a GaSe/MgAl2S4 van der Waals heterostructure was studied in r²SCAN+rVV10 with HSE06 band edges (remark: this method failed a lab check: barrier for holes), where its band offset VBM(MgAl2S4) − VBM(GaSe) equals 0.386 eV.
Within r²SCAN+rVV10 with HSE06 band edges, PdS2 on SnSe2 (remark: this method failed a lab check: barrier for holes) is found to have a band offset VBM(SnSe2) − VBM(PdS2) of -0.297 eV.
a PtSTe/PtSe2 van der Waals heterostructure was studied in r²SCAN+rVV10 with HSE06 band edges (remark: this method failed a lab check: barrier for holes), where its band offset VBM(PtSe2) − VBM(PtSTe) equals -0.655 eV.
a PtTe2/MoSeTe van der Waals heterostructure was studied in r²SCAN+rVV10 with HSE06 band edges (remark: this method failed a lab check: barrier for holes), where its band offset VBM(MoSeTe) − VBM(PtTe2) equals -0.534 eV.
a MoxW1−xS2 (x = 0.25)/PtSSe van der Waals heterostructure was studied in r²SCAN+rVV10 with HSE06 band edges (remark: this method failed a lab check: barrier for holes), where its band offset VBM(PtSSe) − VBM(Mo0.25W0.75S2) equals -0.080 eV.
Within r²SCAN+rVV10 with HSE06 band edges, a BiOBr/Sb2Te2Se van der Waals heterostructure (remark: this method failed a lab check: barrier for holes) is found to have a band offset VBM(Sb2Te2Se) − VBM(BiOBr) of 2.726 eV.
a HgI2/GeI2 van der Waals heterostructure was studied in r²SCAN+rVV10 with HSE06 band edges (remark: this method failed a lab check: barrier for holes), where its band offset VBM(GeI2) − VBM(HgI2) equals 0.200 eV.
Within r²SCAN+rVV10 with HSE06 band edges, a SnSb2Te4/InSe van der Waals heterostructure (remark: this method failed a lab check: barrier for holes) is found to have a band offset VBM(InSe) − VBM(SnSb2Te4) of -1.427 eV.